Calculated properties

Calculations on SrLaAsS (space group R3m) with HSE06 yield a calculated E_g^dir of 1.631 eV.

Calculations on Ca₃Cd₂Cu₂As₄ (space group P3̄m1, No. 164) ((112̄0) biaxial strain, ε = -2.25%) with HISS yield a calculated E_g^dir of 1.382 eV, an elastic strain energy of 9.099 meV atom⁻¹ and a direction-averaged in-plane stress σ_ip (positive for tension) of -3.086 GPa.

Calculations on Sr3GeO4 (space group Amm2) with vdW-DF2 yield a calculated E_g^dir of 2.047 eV.

With HSE06, we obtain for NaRhS2 (space group P-3m1) a calculated E_g^dir of 2.315 eV.

With HSE06, we obtain for Cs₄AgI₃ (space group Cmmm, No. 65) (P = 4 GPa) a calculated E_g^dir of 2.083 eV.

With HISS+SOC, we obtain for wurtzite-kesterite Ag₂ZnSnS₄ ((001) in-plane biaxial strain of +1.5%, no out-of-plane cell relaxation) a calculated E_g^dir of 2.396 eV, an elastic strain energy of 4.300 meV atom⁻¹ and a direction-averaged in-plane stress σ_ip (positive for tension) of 1.926 GPa.

With HSE06, we obtain for YZn₃As₃ (space group P6₃/mmc, No. 194) (with the lattice vectors of YZn₃P₃) a calculated E_g^dir of 1.652 eV.

Calculations on Sr₂SeTe (space group R3̄m, No. 166) with r2SCAN yield a calculated E_g^dir of 2.826 eV.

With HSE06, we obtain for AgPb₂Br₅ (space group C2/c, No. 15) (P = 2 GPa) a calculated E_g^dir of 3.006 eV.

With SOGGA11-X, we obtain for Au₃CuCl₄ (space group I4̄2m, No. 121) (with the lattice vectors of Ag₃CuCl₄) a calculated E_g^dir of 2.864 eV.

Calculations on GaAlBiSb (space group Cc, No. 9) (+3% shear, axes [001] and [010]) with HSE06 yield a calculated E_g^dir of 0.332 eV.

Calculations on Bi₄Sb₂S₃ (space group P3̄m1, No. 164) ((0001) in-plane biaxial strain of +2.25%, no out-of-plane cell relaxation) with HSE06+D3 yield a calculated E_g^dir of 0.929 eV, an elastic strain energy of 10.27 meV atom⁻¹ and a direction-averaged in-plane stress σ_ip (positive for tension) of 2.480 GPa.